O vacancy at the 180° domain wall on (010) in polar orthorhombic (Pca2₁) HfO2, tetragonal order retained and polar layers in registry across the DW, defect charge 0, site (0.25, 0.25, 0.25) of the nonpolar reference cell, O site coordination 4, 1 defect/53 Å² of DW / PBEsol on r²SCAN+rVV10 geometries (remark: not checked against measurements) / trapping energy of the defect at the domain wall, positive if attractive -0.002 eV / energy difference between the two domains (absolute value) 0.001 eV
Si in place of Hf paired with a vacancy of O at the 180° domain wall on (010) in polar orthorhombic (Pca21) HfO2, with the tetragonal pattern reversed and the polar layers in register, which is locally Pbca, charge 0, defect at (0, 0, 0) and (0.25, -0.25, 0.25) of the non-polar parent's cell, 3-fold O site, one defect per 53 Å² of wall / PBEsol on r²SCAN+rVV10 geometries (remark: not checked against measurements) / trapping energy of the defect at the domain wall, positive if attractive 0.073 eV / energy difference between the two domains (absolute value) 0.000 eV
V-for-Nb substitution at a (11-20)-plane 180° domain wall in the R3c phase of LiNbO3, for the Y wall, with a charge-0 defect at (0.5, 0.5, 0.5) in rhombohedral coordinates of the non-polar parent and a wall defect density of 1 per 82 Å² / PBEsol on r²SCAN+rVV10 geometries (remark: not checked against measurements) / trapping energy of the defect at the domain wall, positive if attractive 0.005 eV / energy difference between the two domains (absolute value) 0.000 eV
Gd_Hf at the 180° domain wall on (100) in polar orthorhombic Hf0.5Zr0.5O2 (space group Pca2_1), same tetragonal pattern in both domains, no polar-layer offset, cation species alternating by plane along [001], defect charge -1, site (0, 0, 0) of the nonpolar parent cell, wall area per defect 51 Å² / HSE06 on r²SCAN+rVV10 geometries (remark: not checked against measurements; the two domains differ here, though by symmetry they shouldn't; the fixed cell favours places midway through a step; uncorrected for its images' field, which can attract the wall) / trapping energy of the defect at the domain wall, positive if attractive 0.002 eV
F_O at the 180° domain wall on (010) in polar orthorhombic Hf0.5Zr0.5O2 (space group Pca2_1), with the tetragonal pattern reversed and the polar layers in register, which is locally Pbca, cations ordered in planes that alternate along c, charge +1, defect at (0.25, 0.25, 0.25) of the non-polar parent's cell, 4-fold O site, one defect per 53 Å² of wall / r²SCAN on r²SCAN+rVV10 geometries (remark: not checked against measurements; uncorrected for its images' field, which can attract the wall) / trapping energy of the defect at the domain wall, positive if attractive 0.002 eV / energy difference between the two domains (absolute value) 0.014 eV
Al_Zn substitutional defect at the 180° DW on (21-30) in wz-ZnO, IDB* structure, kink-kink separation 2.5 cells, kink-mediated wall motion using the existing kinks, defect charge state q = +1, areal density 1/(89 Å²) on the wall / r²SCAN+rVV10 (remark: not checked against measurements; uncorrected for its images' field, which can attract the wall) / trapping energy of the defect at the domain wall, positive if attractive 0.114 eV / energy difference between the two domains (absolute value) 0.001 eV
Sr in place of Hf paired with a vacancy of O at the 180° domain wall on (010) in polar orthorhombic (Pca21) HfO2, with the tetragonal pattern reversed and the polar layers in register, which is locally Pbca, charge 0, defect at (0, 0, 0) and (0.25, -0.25, 0.25) of the non-polar parent's cell, 3-fold O site, one defect per 53 Å² of wall / LDA on r²SCAN+rVV10 geometries (remark: not checked against measurements) / trapping energy of the defect at the domain wall, positive if attractive 0.108 eV / energy difference between the two domains (absolute value) 0.000 eV
complex of B-for-Al and Sc-for-Al substitutions at a (21-30)-plane 180° domain wall in the wurtzite phase of AlN, IDB* inversion domain boundary, kinks every 2½ unit cells, wall step by motion of these kinks, defect charge 0, positions (0.333, 0.667, 0) and (-0.667, -0.333, 0) in units of the nonpolar parent's lattice vectors, 1 defect per 82 Å² of wall / HSE06 on r²SCAN+rVV10 geometries (remark: not checked against measurements) / trapping energy of the defect at the domain wall, positive if attractive 0.266 eV / energy difference between the two domains (absolute value) 0.000 eV